We ran HSEsol on YPt<sub>2</sub>Ge in P6<sub>3</sub>/mmc and found that its N(E) within ~0.4 eV of E<sub>F</sub> is 0.278 states/eV per atom.

When a zinc substitutional on palladium (site 1 of 2) in Pd<sub>3</sub>Au<sub>12</sub>In in P4/mmm (1 in 6) is calculated with PBEsol, the N(E) within ~0.4 eV of E<sub>F</sub> is 0.341 states/eV per atom.

We ran r²SCAN+D3(BJ) on Ta<sub>2</sub>CuS<sub>4</sub> in P3m1 and found that its N(E) within ~0.4 eV of E<sub>F</sub> is 0.378 states/eV per atom.

We ran r2SCAN on a neutral Os vacancy in Cs2OsCl4Br2 in I4/mmm (36-atom cell) and found that its N(E) within ~0.4 eV of E<sub>F</sub> is 0.631 states/eV per atom, its spin polarization around the Fermi energy is 3.82 %, its net magnetic moment of the simulation cell (spin only) is 7.997 Bohr magnetons and its maximum atom-resolved spin moment is 2.094 Bohr magnetons.

We ran HSE12 on AgPdZnSi2 in C2 and found that its N(E) within ~0.4 eV of E<sub>F</sub> is 0.206 states/eV per atom.

When a tantalum substitutional on zirconium (next to 6 Hf and 6 Zr) in HfZr<sub>2</sub> in P-62m (3.12% Ta) is calculated with PBEsol, the N(E) within ~0.4 eV of E<sub>F</sub> is 1.131 states/eV per atom.

We ran r²SCAN+SOC on a neutral Mo-on-W antisite (next to 3 As and 4 P) in W2Mo2P5As3 in Cm (36-atom cell) and found that its N(E) within ~0.4 eV of E<sub>F</sub> is 0.196 states/eV per atom.

We ran PBEsol on MnGa<sub>3</sub> in P4<sub>2</sub>/mnm and found that its N(E) within ~0.4 eV of E<sub>F</sub> is 0.378 states/eV per atom, its spin polarization around the Fermi energy is 20.96 % and its maximum atom-resolved spin moment is 0.951 Bohr magnetons.

We ran r²SCAN+D3(BJ) on an indium substitutional on germanium in BaMgAgGe<sub>2</sub> in I-4m2 (1 in 18) and found that its N(E) within ~0.4 eV of E<sub>F</sub> is 0.265 states/eV per atom.

When MgPtAs in F-43m is calculated with r2SCAN, the N(E) within ~0.4 eV of E<sub>F</sub> is 0.418 states/eV per atom.

We ran GAM on a neutral copper antisite on the scandium site in ScCu<sub>4</sub>P<sub>2</sub> in P4<sub>2</sub>/mnm (28-atom cell) and found that its N(E) within ~0.4 eV of E<sub>F</sub> is 0.265 states/eV per atom.

We ran SOGGA on Ru substituting for Pt in A15 Nb3Pt in Pm-3n (25% Ru) and found that its N(E) within ~0.4 eV of E<sub>F</sub> is 0.960 states/eV per atom.

When Ca substituting for Sr in Sr2Pd3GaGe4 in C222 (1 in 6) is calculated with HSE06, the N(E) within ~0.4 eV of E<sub>F</sub> is 0.348 states/eV per atom.

We ran HSE06 on BaIrAl4 in Pmma and found that its N(E) within ~0.4 eV of E<sub>F</sub> is 0.277 states/eV per atom.

We ran MS-PBEl on Hf<sub>3</sub>SSe<sub>3</sub>Te<sub>2</sub> in P3m1 and found that its N(E) within ~0.4 eV of E<sub>F</sub> is 0.191 states/eV per atom.

We ran MS1 on V2Mo in Fd-3m and found that its N(E) within ~0.4 eV of E<sub>F</sub> is 0.787 states/eV per atom.